DFT results

Compound & Space group & Functional & Result \\
\hline
SnLiCsSe$_2$ & No. 12 & HSE06 hybrid DFT & calculated E$_{gap}$ 1.88 eV \\
CaPd4Ga8 & I4/mmm & r2SCAN meta-GGA & B$_0$ 110 GPa \\
GaZnZr$_4$N$_2$ & No. 187 & r2SCAN meta-GGA & zirconium 4d density of states at the Fermi energy per eV per zirconium atom 0.57; zinc 3d density of states at the Fermi energy per eV per zinc atom 0.017; gallium 4s density of states at the Fermi energy per eV per gallium atom 0.017; gallium 4p density of states at the Fermi energy per eV per gallium atom 0.11; nitrogen 2p density of states at the Fermi energy per eV per nitrogen atom 0.038 \\
PtMg$_2$La & No. 63 & r2SCAN meta-GGA & heat of formation -0.75 eV per atom \\